compound  system  theory  remark  result
fluorinated monoclinic HfO2(-111) surface with 18.3 F atoms per nm²  one impact of a neutral 50 eV Kr atom, perpendicular impact on a slab at 0 K, lateral offsets of 1.14 Å from F lying 1.0 Å above the uppermost host atom and 1.30 Å from Hf lying 0.5 Å below it, depth positive below that atom  r²SCAN molecular dynamics  one trajectory, not a mean  ΔE_pot(t = 39.3 fs) 20.73 eV; ΔE_pot(t = 44.7 fs) 19.14 eV; ΔE_pot(t = 97.2 fs) 29.01 eV; ΔE_pot(t = 160.2 fs) 29.83 eV; ΔE_pot(t = 232.2 fs) 19.98 eV; ΔE_pot(t = 274.2 fs) 20.96 eV
clean Si(100)-p(2×2) with buckled dimers  one impact of a neutral 50 eV Ar atom, impact at θ_i = 30°, aimed 0.69 Å off the topmost Si and 1.27 Å off Si lying 1.4 Å below the top, slab held at 0 K, depths counted downward from the highest host atom, negative above it  r²SCAN molecular dynamics  one trajectory, not a mean  ΔE_pot(t = 562.3 fs) 22.43 eV; ΔE_pot(t = 688.3 fs) 20.07 eV